DFT results

## Cs2PdClF3 (Amm2, orthorhombic)
r²SCAN shifted to the HSE06 gap results
direct absorption onset at α = 1 μm⁻¹: 4.32 eV
computed absorption threshold measured from the band-gap energy: 0.42 eV
direct absorption onset at α = 10 μm⁻¹: 5.84 eV
optical absorption coefficient for vertical transitions at a wavelength of 589 nm: 0.00 per μm
theoretical maximum power conversion efficiency of a 0.5 μm thick solar cell from direct absorption: 0.0 %

## SmMnTeO6 (Cc, monoclinic)
r²SCAN+U shifted to the HSE06 gap results
remark: 4f levels left out
direct absorption onset at α = 1 μm⁻¹: 3.03 eV
computed absorption threshold measured from the band-gap energy: 0.14 eV
direct absorption onset at α = 10 μm⁻¹: 3.18 eV
optical absorption coefficient for vertical transitions at a wavelength of 589 nm: 0.00 per μm
theoretical maximum power conversion efficiency of a 0.5 μm thick solar cell from direct absorption: 2.6 %

## LiFe(SeO4)2 (C2/m)
r²SCAN+U shifted to the HSE06 gap results
direct absorption onset at α = 1 μm⁻¹: 3.76 eV
computed absorption threshold measured from the band-gap energy: 0.26 eV
direct absorption onset at α = 10 μm⁻¹: 4.18 eV
optical absorption coefficient for vertical transitions at a wavelength of 589 nm: 0.00 per μm
theoretical maximum power conversion efficiency of a 0.5 μm thick solar cell from direct absorption: 0.5 %

## NaCeMo2O8 (I-4)
r²SCAN+U shifted to the HSE06 gap results
direct absorption onset at α = 1 μm⁻¹: 2.95 eV
computed absorption threshold measured from the band-gap energy: 0.13 eV
direct absorption onset at α = 10 μm⁻¹: 5.77 eV
optical absorption coefficient for vertical transitions at a wavelength of 589 nm: 0.00 per μm
theoretical maximum power conversion efficiency of a 0.5 μm thick solar cell from direct absorption: 4.6 %